Computed values

## m-ZrO₂, oxygen–titanium defect pair (Oᵢ–Ti_Zr), charge -1, spin 1/2, about C1 symmetry, nucleus: Zr with 8 O at 2.07 to 2.36 Å, 2.2 Å from the atom with the most spin
DD-PBE0 on HSE06 geometries results
remark: this charge is never the stable one; the isotropic part is numerically unsure by about 3 MHz; the isotropic part lacks core polarization
a_iso(⁹¹Zr): 11.2 MHz